DFT results

tetragonal Ag<sub>7</sub>Cu<sub>3</sub> [P4mm] by DFT-PBEsol → lowest optical phonon frequency at Γ (imaginary shown as negative) 41.34 cm^-1
Y8GaSe4S3 [R-3m], I substituting for Se (site 2 of 2), 25% I by r²SCAN+D3(BJ) → density of states within about 0.4 eV of the Fermi energy 0.327 states/eV per atom
cubic MgScCuZn [F-43m], neutral Zn-on-Sc antisite defect, 32-atom simulation cell, with respect to the elemental phases by hybrid DFT (HSE06) (remark: doubtful: it includes the strain energy of another functional's geometry) → formation energy 1.51 eV
NiAu4Cu5 [P4/mmm], (110) surface, 8.2 Å film by optPBE-vdW → WF 5.10 eV
tetragonal MgCu<sub>2</sub>SnSe<sub>4</sub> [I-42m], neutral Mg-on-Cu antisite defect, 32-atom simulation cell, with respect to the elemental phases by DFT-PBEsol → formation energy -1.22 eV
Ca3RhIn3Ge2 [P-62m], (10-10) surface, 19.0 Å film by DFT (r2SCAN) → surface energy σ 0.96 J m-2
orthorhombic TiGeO<sub>4</sub> [Pmc2<sub>1</sub>], neutral Ti-site vacancy, 24-atom supercell by MVS → M<sub>tot</sub> per cell 2.004 μB, max. atomic spin moment m<sub>s</sub> 0.666 μB
orthorhombic TiCoGe [Pnma] by BEEF-vdW → density of states within about 0.4 eV of the Fermi energy 0.770 states/eV per atom